{"formula": "NiSe₅", "sg": "Cmmm", "xc": "r2SCAN+SOC", "MAE density [MJ/m³]": 0.082, "magnetocrystalline energy [meV per magnetic atom]": 0.065}
{"formula": "AgCu₂F₄", "sg": "C2/c", "xc": "r2SCAN meta-GGA", "elastic tensor component C66 [GPa]": 4.2}
{"formula": "CsHgF₂", "sg": "P2₁/c", "xc": "r2SCAN meta-GGA", "Hg quadrupolar coupling constant C_Q (absolute value) [MHz]": 373, "maximum mercury nuclear quadrupole resonance (NQR) frequency [MHz]": 189}
{"formula": "Y4Ag3Au", "sg": "P4/mmm", "xc": "r2SCAN meta-GGA", "principal component of the electric field gradient at the gold site [×10²¹ V/m²]": -4.38, "electric field gradient asymmetry η at the gold nucleus": 0.00, "Au quadrupolar coupling constant C_Q (absolute value) [MHz]": 57.9, "maximum gold nuclear quadrupole resonance (NQR) frequency [MHz]": 29.0}
{"formula": "Sr₂CaMg₂", "sg": "P2₁/m", "xc": "r2SCAN meta-GGA", "total DOS at the Fermi energy [per eV per atom]": 0.73, "Sommerfeld parameter γ from the bare DOS at E_F [mJ/(mol K²)]": 8.55}
{"formula": "MgPt₂In", "sg": "P4/mmm", "xc": "r2SCAN meta-GGA", "principal component of the electric field gradient at the platinum site [×10²¹ V/m²]": 12.5, "electric field gradient asymmetry η at the platinum nucleus": 0.49}
{"formula": "NiIrGe₂", "sg": "P2₁/m", "xc": "r2SCAN meta-GGA", "principal component of the electric field gradient at the iridium site [×10²¹ V/m²]": 16.4, "electric field gradient asymmetry η at the iridium nucleus": 0.26}
{"formula": "LaAuCd2", "sg": "Cmcm", "xc": "r2SCAN meta-GGA", "Au quadrupolar coupling constant C_Q (absolute value) [MHz]": 355, "maximum gold nuclear quadrupole resonance (NQR) frequency [MHz]": 177}
{"formula": "film of Sc (0001) on ZrC (001) (rock salt type)", "xc": "r2SCAN+rVV10", "Young contact angle θ_Y [degrees]": 18}
{"formula": "YMn₂Ga₂C", "sg": "P4/mmm", "xc": "r2SCAN+SOC", "MAE density [MJ/m³]": 0.092, "magnetocrystalline energy [meV per magnetic atom]": 0.026}
{"formula": "Pb₂ZrTiO₆ (110) [I4mm] [perovskite (100)] on a PdSe₂ (001) [Pbca] substrate", "xc": "r2SCAN+rVV10 with HSE06 band edges", "valence band step from PdSe₂ to Pb₂ZrTiO₆ [eV]": -0.62, "conduction band step from PdSe₂ to Pb₂ZrTiO₆ [eV]": 1.90}
{"formula": "Sr3ZnPtO6", "sg": "R-3c", "case": "Co on Zn's site, in the growth that favours it most", "xc": "r2SCAN with HSE06 band edges", "formation energy (charge 0, Fermi level at VBM) [eV]": 0.32}
{"formula": "Sc2MgCo2", "sg": "Immm", "xc": "r2SCAN+SOC", "MAE density [MJ/m³]": 0.10, "magnetocrystalline energy [meV per magnetic atom]": 0.027}
{"formula": "ZrIr₂Zn", "sg": "P4/mmm", "xc": "r2SCAN meta-GGA", "principal component of the electric field gradient at the iridium site [×10²¹ V/m²]": -21.1, "electric field gradient asymmetry η at the iridium nucleus": 0.00}
{"formula": "C₃₀H₈F₁₀N₄", "sg": "P1̄", "xc": "r2SCAN+rVV10 shifted to the HSE06 gap", "α_direct at λ = 589 nm [per μm]": 7.0}
{"formula": "In₅Bi₃", "sg": "I4/mcm", "xc": "r2SCAN+rVV10", "spectral width of the hyperbolic regime [eV]": 0.00}